First-principles data

crystal & space group & functional & result \\
\hline
WRhCu2 & P4/mmm & HSE06 & density of states within about 0.2 eV of the Fermi level 0.771 states/eV per atom; mean Fermi velocity 4.008 10⁵ m/s \\
Rh3PtGa2 & P-3m1 & r2SCAN & density of states within about 0.2 eV of the Fermi level 0.531 states/eV per atom \\
Zr2AuCd & P4mm & AM05 & density of states within about 0.2 eV of the Fermi level 0.417 states/eV per atom; mean Fermi velocity 4.598 10⁵ m/s \\
Sn3Pb2Si3 & Amm2 & r2SCAN+rVV10+SOC & density of states within about 0.2 eV of the Fermi level 0.100 states/eV per atom \\